First-principles data

crystal; space group; system; functional; ionization potential [eV]
rubidium potassium sodium antimonide RbKNaSb; P3̄m1; (101̄0) surface plane, 9.7 Å slab; r²SCAN; 2.41